First-principles data

formula, space group, method, formation energy from the elements [eV/atom]
ordered In2.5Al0.5O2, "R-3m, #166", r2SCAN meta-GGA, -1.40
Cu4MnC2S2, "P-1, #2", r2SCAN+rVV10, -0.23
Ge2TaSe4, C2/m, r2SCAN+rVV10, -0.51
strontium lead oxide Sr3PbO, "P6_3/mmc, #194", r2SCAN meta-GGA, -1.64
Fe2SrSiO5, "P4/nmm, #129", r2SCAN+U, -2.27
lithium copper beryllium sulfide Li3CuBeS3, "Cm, #8", r2SCAN meta-GGA, -1.11
CaTiRhAgBi3, Pm, r2SCAN meta-GGA, -0.47
LaNbF7, P21/c, r2SCAN+rVV10, -3.83
La2SbO5, "Pc, #7", r2SCAN+rVV10, -2.98
bismuth tantalum sulfide BiTa2S7, "Pm, #6", r2SCAN+rVV10, -0.81
MnRhCuAl2 intermetallic, "I4mm, #107", r2SCAN meta-GGA, -0.56
PtSnS2, Cmcm, r2SCAN+rVV10, -0.38